Computed values

[r²SCAN + spin-orbit coupling] Sr₂AgTcO₆ [P2₁/c]: magnitude of the valence-band spin splitting = 0.00 meV, spin-splitting coefficient αVB = 0.00 eV Å, conduction-electron spin splitting = 0.00 meV, spin-splitting parameter α of the conduction band = 0.00 eV Å
[DFT-r2SCAN] Ta4Ir5Ga [Pmmm]: 4p-projected electron count per Ga site in the occupied bands = 2.3, band center ε_4p − EF of occupied Ga states = -4.63 eV
[DFT-r2SCAN] Ti6AgBi2 [P-62m]: zz component of the Ag electric-field-gradient tensor in its principal axis system = 4.97 ×10²¹ V/m², electric field gradient asymmetry η at the silver nucleus = 0.06, zz component of the Bi electric-field-gradient tensor in its principal axis system = 17.0 ×10²¹ V/m², electric field gradient asymmetry η at the bismuth nucleus = 0.01, Bi quadrupolar coupling constant CQ (absolute value) = 173 MHz, maximum bismuth nuclear quadrupole resonance (NQR) frequency = 28.9 MHz
[DFT-r2SCAN] CaRhGa₄ [Cmcm]: ρ × λ (worst axis) = 20.0 ×10⁻¹⁶ Ω m²
[DFT-r2SCAN] Ta₄NbV [C2/m]: formation energy = 0.01 eV/atom
[DFT-r2SCAN] Sr₂MnO₃S [P4/nmm]: average QTAIM charge of Sr = 1.56 e, average QTAIM charge of Mn = 1.84 e, average QTAIM charge of O = -1.27 e, average QTAIM charge of S = -1.16 e
[r²SCAN+rVV10] Ag2Cu2Cl5 [P21/m]: calculated band gap Eg = 0.31 eV
[r²SCAN+U] PbMoF5 [C2/c]: average molybdenum spin moment with its induced spin polarisation included = 3 μ_B
[GW (G₀W₀@r²SCAN)] WSiO₅ [C2/c]: calculated smallest direct gap = 4.28 eV, QP renormalization factor Z_VBM = 0.73, Z(CBM) = 0.78, calculated band gap with SOC = 4.22 eV, calculated Eg^dir (with SOC) = 4.22 eV
[DFT-r2SCAN] LiCeCd₆ [P4/mmm]: NN Cd–Cd separation = 2.96 angstrom, Li–Cd nearest-neighbor distance = 2.96 angstrom, Ce–Cd nearest-neighbor distance = 3.21 angstrom
[DFT-r2SCAN] HfPd₂Al₅ [I4/mmm]: Pd–Al nearest-neighbor distance = 2.54 angstrom, Hf–Al nearest-neighbor distance = 2.88 angstrom
[DFT-r2SCAN] Mg₃Au₄ [I4/mmm]: 5d-projected electron count per Au site in the occupied bands = 9.8, band center ε_5d − EF of occupied Au states = -4.87 eV
[DFT-r2SCAN] Li₂ThP₂ [P3̄m1]: Th quadrupolar coupling constant CQ (absolute value) = 666 MHz, maximum thorium nuclear quadrupole resonance (NQR) frequency = 200 MHz, zz component of the P electric-field-gradient tensor in its principal axis system = 0.54 ×10²¹ V/m², electric field gradient asymmetry η at the phosphorus nucleus = 0.00
[DFT-r2SCAN] In₅Bi [C2/m]: spectral position of the reflectivity minimum = 740 nm, reflectivity at the dip = 80 %
[r²SCAN+rVV10] SbNSe [P2₁/c]: energy above the convex hull = 95 meV per atom, atomisation energy per atom = 3.51 eV/atom, density = 3.58 g/cm³, formation energy with SOC = -0.079 eV/atom
[DFT-r2SCAN] matlockite-type SrClF [P4/nmm]: bulk/shear modulus ratio = 1.97, compressional wave velocity = 4.79 km s⁻¹, sound velocity vT (shear mode) = 2.64 km s⁻¹, mean sound speed = 2.94 km s⁻¹, Debye temperature TD = 323 K, minimum phonon thermal conductivity = 0.77 W/(m K)
[r²SCAN+rVV10] La₄PNTe₂ [P2/m]: plasma energy = 2.46 eV, root-mean-square Fermi velocity = 3.80 ×10⁵ m/s, ρλ = 33.4 ×10⁻¹⁶ Ω m², lowest plasma frequency ωp = 1.57 eV, largest intraband plasma frequency = 3.03 eV, electrical resistivity times electron mean free path (ρ·λ) for transport along the best axis = 22.7 ×10⁻¹⁶ Ω m²
[DFT-r2SCAN] ErFeB₄ [Pbam]: max. spin moment in a sphere (excl. 4f moments) = 1.52 μ_B, splitting between spin-up and spin-down bands averaged over the top 1 eV of filled states = 0.041 eV, avg. spin splitting (CBM to CBM + 1 eV) = 0.037 eV, relative energy of the lowest-lying non-altermagnetic spin structure (lowest altermagnet taken as zero) = 2.4 meV per magnetic atom
[DFT-r2SCAN] Fe₂Sc₃B₂N₃ [I4/mmm]: CIELAB lightness L* = 71, a* (CIELAB colour) = -4, b* value = 0.00, metric chroma C*ab = 4
[DFT-r2SCAN] Nb₆FeRu [I4/mmm]: Nb 4d partial density of states at the Fermi level per eV per Nb atom = 0.58, Fe 3d partial density of states at the Fermi level per eV per Fe atom = 0.52, Ru 4d partial density of states at the Fermi level per eV per Ru atom = 0.37
[DFT-r2SCAN] Hf4ZrC4 [I4/m]: CIELAB lightness L* = 74, a* (CIELAB colour) = -1, b* value = 7, metric chroma C*ab = 7
[DFT-r2SCAN] MgIn₈Sn₂ [C2/m]: average QTAIM charge of Mg = 1.50 e, average QTAIM charge of In = -0.09 e, average QTAIM charge of Sn = -0.40 e
[DFT-r2SCAN] AgWO₄ [P2/c]: 4d-projected electron count per Ag site in the occupied bands = 9.4, occupied Ag 4d band center relative to the valence band maximum = -2.85 eV, 5d-projected electron count per W site in the occupied bands = 3.1, occupied W 5d band center relative to the valence band maximum = -4.74 eV, 2p-projected electron count per O site in the occupied bands = 4.8, occupied O 2p band center relative to the valence band maximum = -3.27 eV
[DFT-r2SCAN] ZrTi₂Nb₂ [P2/c]: volume per atom = 18.7 Å3/atom